Crystal & Case & Method & Fe-C bond length (avg.) [Å] & Nearest O–H distance between neighboring molecules [Å] & Nearest C–H distance between neighboring molecules [Å] & Shortest intermolecular hydrogen–hydrogen contact distance [Å] & Nearest Fe–C distance between neighboring molecules [Å] \\
\hline
solid Fe(C14H14O2) (C14H14O2 has SMILES c1cc2[c-](c1)COCc1ccc[c-]1COC2) & molecular crystal, space group P21/c, 8 formula units per primitive cell & rev-vdW-DF2 & 2.024 & 2.31 & 2.65 & 2.15 & 4.08 \\